{"formula": "Sb2AsBi", "sg": "I-42d", "xc": "r2SCAN meta-GGA", "volume [Å³ per atom]": 27.7}